* calcium oxide CaO, Sn(Ca) center, 1 out of 16: LDA (remark: doubtful: it includes the strain energy of another functional's geometry) energy of substitution 4.66 eV